aqueous cleavage of the Si-H bond of Si(BH3⁻)(SiH3)(OH)-H (a cluster model of silicon with boron) by HF2⁻, extra explicit H2O: 3, etchant: 1 mol/L, pathway: direct, no adduct
functional: ωB97M-V/SMD//B3LYP-D4
remark: this method missed its lab check; the change with temperature is unreliable; continuum solvation is poor at so high a charge
ΔG‡ at 80 °C (maximum rise in G from the reactants or any prior minimum): 104.5 kJ mol⁻¹
log10 of the Eyring rate constant per bond (s⁻¹) at 80 °C and 1 M etchant: -2.6

reaction Al(CH3CH(CH2)CH3)(CH2CHCH2)* → Al(CH3CH(CH2)CH3)* + CH2CHCH2* on Al/Rh-terminated RhAl(110)
functional: rev-vdW-DF2
remark: this method puts whole depositions too far uphill
reaction energy relative to isolated adsorbed species, without coadsorbate interactions: -0.42 eV